Task: estimate the PBE0-D3(BJ)/SMD//B3LYP-D4 result for the aqueous HCl etching step breaking the Ti-N bond of Ti(NH2)3-NHTi(NH2)3 (cluster model of nitrogen-rich titanium nitride) (3 further explicit waters, etchant at 1 mol/L, its parts already together, direct path with no adduct) (remark: this method missed its lab check; includes the metal's uptake of water; the metal may hold too few waters; forms with a further bridge, which can be much lower, were left out).
Answer: Gibbs energy of the reactant complex relative to the separated reactants (25 °C) -417.2 kJ/mol, Gibbs energy of the transition state relative to the separated reactants (Ti-N breaks, 25 °C) -349.6 kJ/mol and Gibbs energy of the product complex relative to the separated reactants (25 °C) -391.8 kJ/mol

Task: estimate the ωB97M-V/C-PCM//B3LYP-D4 result for the breaking of the In-O bond in a cluster model of In2O3, InF2(H2O)-OIn(OH)2(H2O), on reaction with HF2⁻ in the aqueous phase (3 further explicit waters, etchant at 1 mol/L, a path on which the metal first binds the new group) (remark: this method missed its lab check; includes the metal's uptake of water; the metal may hold too few waters; forms with a further bridge, which can be much lower, were left out).
Answer: Gibbs energy of the reactant complex relative to the separated reactants (25 °C) -112.5 kJ/mol, Gibbs energy of the first transition state relative to the separated reactants (In-F forms, 25 °C) -82.7 kJ/mol, Gibbs energy of the second transition state relative to the separated reactants (In-F forms, 25 °C) -101.8 kJ/mol and Gibbs energy of the third intermediate relative to the separated reactants (with the bond whole and a new group other than water on the metal, 25 °C) -85.4 kJ/mol

Task: estimate the r²SCAN-D4/SMD//B3LYP-D4 result for the cleavage of the Si–H bond in the SiH(GeH3)(OH)–H cluster model of SiGe by HF2⁻ in aqueous solution (3 further explicit waters, etchant at 1 mol/L, associative path) (remark: this method missed its lab check).
Answer: Gibbs energy of the reactant complex relative to the separated reactants (25 °C) 13.4 kJ/mol, Gibbs energy of the first transition state relative to the separated reactants (Si-F forms, 25 °C) 54.1 kJ/mol, Gibbs energy of the intermediate relative to the separated reactants (adduct, 25 °C) 27.4 kJ/mol, Gibbs energy of the second transition state relative to the separated reactants (Si-H breaks and H transfer, 25 °C) 37.7 kJ/mol and Gibbs energy of the product complex relative to the separated reactants (25 °C) -88.9 kJ/mol

Task: estimate the PBE0-D3(BJ)/SMD//B3LYP-D4 result for the aqueous cleavage of the Si-O bond of Si(CH3)2-O in the ring Si(CH3)2O(SiH2O)3 (a cluster model of a low-k organosilicate) by HF2⁻ (3 further explicit waters, etchant at 1 mol/L, associative path) (remark: this method missed its lab check).
Answer: Gibbs energy of the reactant complex relative to the separated reactants (25 °C) 32.8 kJ/mol, Gibbs energy of the first transition state relative to the separated reactants (Si-F forms, 25 °C) 79.6 kJ/mol, Gibbs energy of the intermediate relative to the separated reactants (adduct, 25 °C) 76.5 kJ/mol and Gibbs energy of the product complex relative to the separated reactants (25 °C) 28.0 kJ/mol

Q: What does LC-ωPBE-D3(BJ)/SMD//B3LYP-D4 give for the aqueous cleavage of the Si-O bond of Si(CH3)(OH)2-OSiH3 (a cluster model of a low-k organosilicate) by HF2⁻ (6 further explicit waters, etchant at 1 mol/L, associative path) (remark: this method missed its lab check)?
A: The Gibbs energy of the reactant complex relative to the separated reactants (25 °C) is 17.3 kJ/mol, the Gibbs energy of the first transition state relative to the separated reactants (Si-F forms, 25 °C) is 63.4 kJ/mol, the Gibbs energy of the intermediate relative to the separated reactants (adduct, 25 °C) is 52.3 kJ/mol, the Gibbs energy of the second transition state relative to the separated reactants (Si-O breaks and H transfer, 25 °C) is 57.1 kJ/mol and the Gibbs energy of the product complex relative to the separated reactants (25 °C) is 14.1 kJ/mol.

Task: estimate the r²SCAN-D4/SMD//B3LYP-D4 result for the aqueous cleavage of the Si-O bond of SiF3-OAl(OH)2(H2O) (a cluster model of a silicate of Al) by F⁻ (3 further explicit waters, etchant at 1 mol/L, associative path) (remark: this method missed its lab check; includes the metal's uptake of water; the metal may hold too few waters; forms with a further bridge, which can be much lower, were left out).
Answer: Gibbs energy of the reactant complex relative to the separated reactants (25 °C) -26.9 kJ/mol, Gibbs energy of the first transition state relative to the separated reactants (Si-F forms, 25 °C) -12.4 kJ/mol, Gibbs energy of the first intermediate relative to the separated reactants (adduct, 25 °C) -37.6 kJ/mol, Gibbs energy of the second transition state relative to the separated reactants (H transfer, 25 °C) -28.3 kJ/mol, Gibbs energy of the second intermediate relative to the separated reactants (adduct, 25 °C) -31.0 kJ/mol and Gibbs energy of the third transition state relative to the separated reactants (Si-O forms, 25 °C) -16.2 kJ/mol

Task: estimate the PBE0-D3(BJ)/SMD//B3LYP-D4 result for the aqueous cleavage of the Si-Si bond of SiH(OSiH3)(SiH3)-SiH3 (a cluster model of silicon's native oxide) by water (helped by NH3) (3 further explicit waters, etchant at 1 mol/L, associative path) (remark: this method missed its lab check).
Answer: Gibbs energy of the reactant complex relative to the separated reactants (25 °C) 31.0 kJ/mol, Gibbs energy of the first transition state relative to the separated reactants (Si-O forms and H transfer, 25 °C) 40.3 kJ/mol, Gibbs energy of the first intermediate relative to the separated reactants (adduct, 25 °C) 40.3 kJ/mol, Gibbs energy of the second transition state relative to the separated reactants (Si-Si breaks, 25 °C) 53.7 kJ/mol, Gibbs energy of the second intermediate relative to the separated reactants (with the bond broken and a new group on the center, 25 °C) 42.3 kJ/mol and Gibbs energy of the third transition state relative to the separated reactants (H transfer, 25 °C) 41.6 kJ/mol

Q: What does ωB97M-V/C-PCM//B3LYP-D4 give for GeH3-SiH3 + NH4⁺/F⁻ (aqueous Ge–Si cleavage, SiGe cluster model) (3 further explicit waters, etchant at 1 mol/L, its parts already together, direct path with no adduct) (remark: this method missed its lab check)?
A: The Gibbs energy of the reactant complex relative to the separated reactants (25 °C) is 42.6 kJ/mol, the Gibbs energy of the first intermediate relative to the separated reactants (with the bond broken and a new group on the center, 25 °C) is 162.8 kJ/mol, the Gibbs energy of the second intermediate relative to the separated reactants (with the bond broken and a new group on the center, 25 °C) is 161.7 kJ/mol and the Gibbs energy of the product complex relative to the separated reactants (25 °C) is 45.4 kJ/mol.